Simulation summary

gas-phase reaction Fe(OAc)2 → Fe(OAc) + OAc by a collision-limit estimate on ωB97M-V//PBE0-D3(BJ) (remark: not checked against measurements; the functionals disagree widely; a ground state's spin is unsure) → upper bound on log10(k∞/s⁻¹) at 200 °C -35.1, upper bound on log10(k∞/s⁻¹) at 300 °C -25.6, upper bound on log10(k∞/s⁻¹) at 400 °C -18.9
the gas-phase reaction CuCl(C2Me2) → CuCl + butyne, C2Me2: 2-butyne, butyne: 2-butyne by a collision-limit estimate on r²SCAN-D4//PBE0-D3(BJ) (remark: not checked against measurements) → upper bound on log10(k∞/s⁻¹) at 200 °C -5.6, upper bound on log10(k∞/s⁻¹) at 300 °C -1.6, upper bound on log10(k∞/s⁻¹) at 400 °C 1.1
the gas-phase reaction NiCl2(NHMe2) → NiCl2 + HNMe2 by a collision-limit estimate on CCSD(T)//PBE0-D3(BJ) (remark: not checked against measurements; the program warned about an electronic state) → upper bound on log10(k∞/s⁻¹) at 200 °C -1.0, upper bound on log10(k∞/s⁻¹) at 300 °C 2.2, upper bound on log10(k∞/s⁻¹) at 400 °C 4.4
gas-phase reaction SiCl2(NH2)2 → SiCl2(NH2) + NH2 by a collision-limit estimate on PBE0-D3(BJ) (remark: not checked against measurements) → upper bound on log10(k∞/s⁻¹) at 200 °C -30.3, upper bound on log10(k∞/s⁻¹) at 300 °C -21.7, upper bound on log10(k∞/s⁻¹) at 400 °C -15.7
gas-phase reaction ZnCl(Me-amd) → ZnCl + Me-amd, Me-amd: N,N'-dimethylacetamidinato by a collision-limit estimate on CCSD(T)//PBE0-D3(BJ) (remark: not checked against measurements; the program warned about an electronic state) → upper bound on log10(k∞/s⁻¹) at 200 °C -26.1, upper bound on log10(k∞/s⁻¹) at 300 °C -18.3, upper bound on log10(k∞/s⁻¹) at 400 °C -12.8
gas-phase reaction MgCp2(NHMe2) → MgCp2 + HNMe2 by a collision-limit estimate on ωB97M(2)//PBE0-D3(BJ) (remark: not checked against measurements) → upper bound on log10(k∞/s⁻¹) at 200 °C 12.2
gas-phase reaction Hf(SiCl3)Cl3 → HfCl3 + SiCl3 by a collision-limit estimate on CCSD(T)//PBE0-D3(BJ) (remark: not checked against measurements) → upper bound on log10(k∞/s⁻¹) at 200 °C -10.2, upper bound on log10(k∞/s⁻¹) at 300 °C -5.0, upper bound on log10(k∞/s⁻¹) at 400 °C -1.3
gas-phase reaction WO2 → WO + O by a collision-limit estimate on ωB97M-V//PBE0-D3(BJ) (remark: not checked against measurements; unsure, as CCSD(T) disagrees; spin-contaminated; spin-orbit coupling is treated only roughly; a ground state's spin is unsure) → upper bound on log10(k∞/s⁻¹) at 200 °C -53.4, upper bound on log10(k∞/s⁻¹) at 300 °C -41.2, upper bound on log10(k∞/s⁻¹) at 400 °C -32.6